tetragonal cerium cobalt antimonide (CeCoSb2) [P4/nmm, #129]
functional: DFT-PBEsol
lattice constant a: 4.314 Å
lattice constant c: 9.376 Å
density: 8.422 g/cm³
mean distance to the nearest neighbour: 2.803 Å
shortest distance between two atoms: 2.547 Å

orthorhombic strontium calcium manganese selenide (SrCaMnSe3) [Cmcm, #63], substitutional Fe on the Mn site, 1 in 6
functional: r2SCAN+rVV10
remark: not the ground state
calculated widest gap near the Fermi level: 0.943 eV
calculated gap between filled and empty levels: 0.943 eV

TaPt2 [Immm], neutral Pt vacancy, 27-atom cell, Ta-rich
functional: r2SCAN+SOC
defect formation energy: 1.2 eV

francium platinum iodide (Fr2PtI6), (111)-cut slab, about 13 Å thick (on the ordered crystal's own axes)
functional: HSE12
calculated smallest direct gap: 1.855 eV

monoclinic Ru3CoAgAl5 intermetallic [Cm, #8], neutral Ru monovacancy (next to 1 Ag, 7 Al, 2 Co and 4 Ru), 30-atom cell, from the pure elements
functional: PET-OMat-S (machine-learned potential)
defect formation energy: 1.8 eV

tetragonal Ca2InGa3Al4 intermetallic [P-4m2, #115], neutral Al antisite on the Ga site (4-fold site), 40-atom cell, from the pure elements
functional: DFT-PBEsol
defect formation energy: 0.2 eV

trigonal Nb3Si5C8 [P3m1, #156], substitutional N on the C site (site 4 of 8), 4.17% N
functional: DFT-HSE06
remark: doubtful: the cell isn't fully relaxed
density of states within about 0.4 eV of the Fermi level: 0.273 states/eV per atom

orthorhombic In3GaP3Sb [Amm2, #38]
functional: DD-r2SCANH
calculated band gap: 1.0 eV